Calculated properties

DD-PBE0 on HSE06 geometries run on α-alumina, Y_Al–V_O pair, charge +1, spin 1/2, about C1 symmetry, nucleus: Al with 5 O at 1.82 to 1.95 Å, with the most spin (remark: the isotropic part lacks core polarization) finished: isotropic ²⁷Al hyperfine coupling a = 176 MHz, axial ²⁷Al hyperfine coupling b (A∥ = a + 2b) = 16.3 MHz
rev-vdW-DF2//r2SCAN+rVV10 run on (001) surface of SnF4, reaction Sn(OCH3)2* + F* + Si(CH3)3(OCH3)(g) → Sn(OCH3)3* + SiF(CH3)3(g) at a top Sn atom (originally bonded to 6 F), 1.65 nm² surface cell (remark: not checked against measurements) finished: reaction energy of the ligand's uptake = -0.41 eV
DFT-HSE06 run on monoclinic HfO2 [P21/c], La on Hf's site next to Sn on Hf's site, charge 0, spin 1/2, about C1 symmetry, nucleus: O with 1 O at 2.14 Å and 3 Hf at 2.16 to 2.18 Å, with the most spin finished: net p spin on the atom (in its PAW sphere) = 0.498 electrons
DD-r2SCAN run on β-gallium oxide [C2/m, No. 12], N_O–V_O pair, 3-fold Ga-coordinated O site (mean distance 1.91 Å) and 4-fold Ga-coordinated O site (mean distance 2.01 Å), total magnetic moment 0 μB for q = +1 and 1 μB for q = 0, metastable configuration for q = +1 (remark: one charge is never the lowest (negative U); from an extrapolated curve; such values missed their lab check) finished: relaxation energy (charge 0, from the geometry of charge +1) = 2.47 eV
r2SCAN-D4//rev-vdW-DF2 run on sublimation Cu2(C6H6F9O3P)4(O2CCF3)2(s) → Cu2(C6H6F9O3P)4(O2CCF3)2(g) (C6H6F9O3P has SMILES FC(F)(F)COP(OCC(F)(F)F)OCC(F)(F)F), P21/c molecular crystal, primitive cell of 2 formula units, disorder represented by an ordered model (remark: the same calculation in rev-vdW-DF2 missed its lab check on differences between like compounds) finished: static sublimation energy (no vibrations) = 220.0 kJ/mol, sublimation enthalpy at 298 K = 214.2 kJ/mol, D4 dispersion part of the static sublimation energy = 131.5 kJ/mol
DFT-HSE06 run on InAl7N8 [Cm, No. 8], Mn_In defect, atomically ordered alloy finished: distance from the Mn atom to its nearest neighbour, N (charge -1) = 2.04 Å, displacement of the Mn atom from the lattice site (charge -1) = 0.01 Å
r2SCAN on r2SCAN+rVV10 geometries run on SiO2 (amorphous, dried, strained and exposed Si, free OH: 1.4/nm²), O atom (bonded to C and Si; accepting an H bond from O; one of 3 alike) of intact adsorbed (3-aminopropyl)triethoxysilane, coverage = 0.69/nm2 (remark: one small patch, and a learned potential made the glass; the surface is metastable, as it has a lower form) finished: Bader charge of O (ground state) = -1.39 e, Bader charge of O (with the core hole, counting its charge) = -0.79 e, adsorbate's gain of Bader electrons with the core hole (which overstates the charge transfer) = 0.08, range of the initial-state O 1s shifts over the like atoms (highest less lowest) = 0.16 eV
PBEsol on r2SCAN geometries run on ditungsten carbide [P-31m, No. 162], Sn_C defect, most stable of the symmetry-inequivalent sites (remark: not checked against measurements) finished: solution energy (against bulk Sn and diamond) = 7.49 eV
harmonic transition-state theory on rev-vdW-DF2 run on surface step Co(CO)4(ads) → Co(CO)3(ads) + CO(ads) on Al/Co-terminated CoAl(110) with a preadsorbed C2H5 coverage of 3.3 nm⁻², surface cell area 0.91 nm² (remark: this method missed its lab check on clean surfaces' barriers; it may split as it lands; the barrier may be too high, as the path starts above the reactants' lowest state; may be too fast, as any rise to the separated fragments isn't counted) finished: log10 of the forward rate constant in s⁻¹ (200 °C) = 2.8, log10 of the forward rate constant in s⁻¹ (300 °C) = 4.5, log10 of the forward rate constant in s⁻¹ (400 °C) = 5.6
DFT-r2SCAN run on tungsten [Im-3m, No. 229], freestanding (110) thin film (t = 1.12 nm), 5 layers of atoms, upper face decorated with ordered hydrogen adatoms at an areal density of 7 nm⁻² finished: density of states at the Fermi level (per atom of the conductor) = 0.679 states/(eV atom)
HSE06 (partly with r2SCAN force constants) + T-matrix and Boltzmann transport run on wurtzite AlN [P63mc], Ru on Al's site, charge -2, 3 unpaired electrons, no free-carrier scattering, averaged over directions (remark: the same calculation in r2SCAN missed its lab check on dopants that give free carriers; the defect's scattering is probably a little low; leaves out scattering by the defect's spin or reorientation) finished: threshold defect concentration (lowering the lattice thermal conductivity at 300 K by 10%) = 2.2e+18 cm⁻³, threshold defect concentration (lowering the lattice thermal conductivity at 300 K by 50%) = 3.8e+19 cm⁻³
ωB97M-V/C-PCM//B3LYP-D4 run on the aqueous cleavage of the Ge-Ge bond of Ge(OGeH3)(GeH3)2-GeH3 (a cluster model of germanium under its native oxide) by HF2⁻, 3 further explicit waters, etchant at 1 mol/L, direct path with no adduct (remark: this method missed its lab check) finished: Gibbs energy of the reactant complex relative to the separated reactants (25 °C) = 32.8 kJ/mol, Gibbs energy of the first transition state relative to the separated reactants (Ge-F forms and Ge-Ge breaks, 25 °C) = 126.3 kJ/mol, Gibbs energy of the intermediate relative to the separated reactants (with the bond broken and a new group on the center, 25 °C) = 113.9 kJ/mol, Gibbs energy of the second transition state relative to the separated reactants (H transfer, 25 °C) = 138.3 kJ/mol, Gibbs energy of the product complex relative to the separated reactants (25 °C) = 16.0 kJ/mol